Computed values

compound & case & theory & remark & smallest-magnitude principal value of the ¹⁹⁷Au hyperfine tensor [MHz] & ¹⁹⁷Au principal hyperfine coupling constant of intermediate magnitude [MHz] & A(¹⁹⁷Au) principal value (largest in magnitude) [MHz] & core-polarization term of ¹⁹⁷Au A$_{iso}$ [MHz] \\
\hline
4H-silicon carbide & Au dopant on a Si site, 4H polytype, charge -1, spin 1, on the hexagonal site of Si, about Cs symmetry, nucleus: Au with 4 C at 2.13 to 2.14 Å, part of the defect and with the most spin & HSE & transition-metal guests' couplings missed their lab check; the ground state is unsure; the orbital term is left out, and may be large & -56.6 & -57.3 & -90.8 & -21.4 \\